Simulation summary

We ran WC on HfN2Zr (space group P-3m1) and found that its electronic DOS in a window of about ±0.2 eV centered on the Fermi energy is 0.368 states/eV per atom and its ⟨vF⟩ is 4.145 10⁵ m/s.
We ran LAK on Al2CoNi (space group P4/mmm) and found that its electronic DOS in a window of about ±0.2 eV centered on the Fermi energy is 0.520 states/eV per atom and its ⟨vF⟩ is 3.908 10⁵ m/s.
When CrMn2NSc (space group P4/mmm) is calculated with DFT (PBE), the electronic DOS in a window of about ±0.2 eV centered on the Fermi energy is 0.774 states/eV per atom, the electron spin polarization in an energy window around EF is -22.43 % and the largest local magnetic moment (spin contribution) is 1.532 μB.
When HfMoN2 (space group P-6m2) (under an applied pressure of 5 GPa) is calculated with rev-vdW-DF2, the electronic DOS in a window of about ±0.2 eV centered on the Fermi energy is 0.304 states/eV per atom and the ⟨vF⟩ is 2.403 10⁵ m/s.
We ran DFT-LDA on As2I2SbTa (space group P3m1) (under an applied pressure of 4 GPa) and found that its electronic DOS in a window of about ±0.2 eV centered on the Fermi energy is 0.739 states/eV per atom.
We ran DFT (PBE) on Cu3LaPt2 (space group P6/mmm) and found that its electronic DOS in a window of about ±0.2 eV centered on the Fermi energy is 0.282 states/eV per atom.
We ran WC on HfSi4Ti2W (space group Pm) and found that its electronic DOS in a window of about ±0.2 eV centered on the Fermi energy is 0.559 states/eV per atom.
We ran DFT (r2SCAN) on WTaCSi (space group R3m) and found that its electronic DOS in a window of about ±0.2 eV centered on the Fermi energy is 0.694 states/eV per atom and its ⟨vF⟩ is 4.350 10⁵ m/s.
We ran WC+SOC on NiAs-type RhTe and found that its electronic DOS in a window of about ±0.2 eV centered on the Fermi energy is 0.617 states/eV per atom.
When Cu3Pd2 (space group P4/mmm) (+2.25% shear, axes [110] and [001]) is calculated with DFT-LDA (remark: doubtful), the electronic DOS in a window of about ±0.2 eV centered on the Fermi energy is 0.402 states/eV per atom.
We ran DFT (PBEsol) on AuSi3Sr (space group I4mm) (+2.25% (001) biaxial strain, out-of-plane dimension fixed) and found that its electronic DOS in a window of about ±0.2 eV centered on the Fermi energy is 0.279 states/eV per atom and its average in-plane stress (σxx + σyy)/2 (tensile > 0) is 4.106 GPa.
We ran DFT (PBEsol) on CuTa2 (space group P4/mmm) and found that its electronic DOS in a window of about ±0.2 eV centered on the Fermi energy is 0.639 states/eV per atom and its ⟨vF⟩ is 4.401 10⁵ m/s.
We ran WC on CNTaTi (space group R3m) and found that its electronic DOS in a window of about ±0.2 eV centered on the Fermi energy is 0.328 states/eV per atom and its ⟨vF⟩ is 6.791 10⁵ m/s.
We ran DFT (r2SCAN) on VWSi4 (space group C2/m) (+3% uniaxial strain along [010]) and found that its electronic DOS in a window of about ±0.2 eV centered on the Fermi energy is 0.304 states/eV per atom, its strain energy is 9.115 meV/atom and its uniaxial stress (+ tensile, − compressive) is 7.477 GPa.
When Si2Ge5C (space group P3m1) is calculated with DFT (PBEsol), the electronic DOS in a window of about ±0.2 eV centered on the Fermi energy is 0.092 states/eV per atom.
When MoN2Zr (space group R-3m) is calculated with DFT (r2SCAN), the electronic DOS in a window of about ±0.2 eV centered on the Fermi energy is 0.511 states/eV per atom and the ⟨vF⟩ is 4.873 10⁵ m/s.
We ran DFT (r2SCAN) on Ge2Al2Se5 (space group P-3m1) (remark: doubtful) and found that its electronic DOS in a window of about ±0.2 eV centered on the Fermi energy is 0.030 states/eV per atom.
We ran DFT (PBEsol) on CrN2W (space group P63/mmc) (remark: doubtful) and found that its electronic DOS in a window of about ±0.2 eV centered on the Fermi energy is 0.603 states/eV per atom.
We ran DFT (r2SCAN) on A15 GaMo3 and found that its electronic DOS in a window of about ±0.2 eV centered on the Fermi energy is 0.425 states/eV per atom.
When Hg3PbSeTe3 (space group P4/mmm) (under an applied pressure of 4.5 GPa) is calculated with DFT (PBEsol) (remark: doubtful), the electronic DOS in a window of about ±0.2 eV centered on the Fermi energy is 0.418 states/eV per atom.
We ran DFT (PBEsol) on AlMg3 (space group Pm-3m) and found that its electronic DOS in a window of about ±0.2 eV centered on the Fermi energy is 0.410 states/eV per atom and its ⟨vF⟩ is 10.09 10⁵ m/s.
We ran rev-vdW-DF2 on HfPdSe4 (space group P2/m) (-1.5% (100) biaxial strain) and found that its electronic DOS in a window of about ±0.2 eV centered on the Fermi energy is 0.301 states/eV per atom, its strain energy is 3.164 meV/atom and its average in-plane stress (σxx + σyy)/2 (tensile > 0) is -1.333 GPa.
We ran DFT (PBE) on MoNbRu (space group P3m1) and found that its electronic DOS in a window of about ±0.2 eV centered on the Fermi energy is 1.197 states/eV per atom and its ⟨vF⟩ is 3.917 10⁵ m/s.
We ran DFT (PBEsol) on CdPbTe2 (space group R-3m) (+1% (0001) biaxial strain) (remark: doubtful) and found that its electronic DOS in a window of about ±0.2 eV centered on the Fermi energy is 0.100 states/eV per atom.
We ran DFT (PBEsol) on HfO4W (space group I-4m2) (constrained to the HfTiO4 lattice) and found that its electronic DOS in a window of about ±0.2 eV centered on the Fermi energy is 0.515 states/eV per atom.
We ran WC on Al2CuNiRu (space group I4mm) and found that its electronic DOS in a window of about ±0.2 eV centered on the Fermi energy is 0.533 states/eV per atom.
We ran DFT (PBE) on C8Rb (space group P6/mmm) (uniaxial strain ∥ [0001]: +2%) and found that its electronic DOS in a window of about ±0.2 eV centered on the Fermi energy is 0.240 states/eV per atom, its strain energy is -0.520 meV/atom and its uniaxial stress (+ tensile, − compressive) is 0.578 GPa.
We ran RPBE on hcp Hf (space group P63/mmc) and found that its electronic DOS in a window of about ±0.2 eV centered on the Fermi energy is 0.754 states/eV per atom and its ⟨vF⟩ is 4.119 10⁵ m/s.
We ran PBE+D3(BJ) on romarchite (OSn) (-2% (001) biaxial strain) and found that its electronic DOS in a window of about ±0.2 eV centered on the Fermi energy is 0.065 states/eV per atom, its strain energy is 8.006 meV/atom and its average in-plane stress (σxx + σyy)/2 (tensile > 0) is -3.463 GPa.
When Au4In3Sn (space group Pmm2) is calculated with revTPSS (remark: doubtful: the k-mesh, or the interpolation on it, may be too coarse), the electronic DOS in a window of about ±0.2 eV centered on the Fermi energy is 0.316 states/eV per atom.
When Si4Ti2VZr (space group Pmm2) is calculated with BLYP (remark: doubtful: the k-mesh, or the interpolation on it, may be too coarse), the electronic DOS in a window of about ±0.2 eV centered on the Fermi energy is 0.570 states/eV per atom.
When AlInNSb (space group Cm) (+2% (010) biaxial strain) is calculated with DFT (r2SCAN), the electronic DOS in a window of about ±0.2 eV centered on the Fermi energy is 0.215 states/eV per atom.